chlorine incorporated in place of oxygen in an amorphous oxide of In, Ga and Zn in the atomic ratio 2:1:2, mean over sites / DD-PBE0 (remark: a learned potential made the glass; not checked against measurements; some of the neutral vacancies are shallow in r2SCAN, and may ionise in a larger cell) / Fermi level, counted upwards from the conduction band minimum, at which the ion takes two electrons and parts into a neutral O vacancy and a distant ion (charge +1): 0.19 eV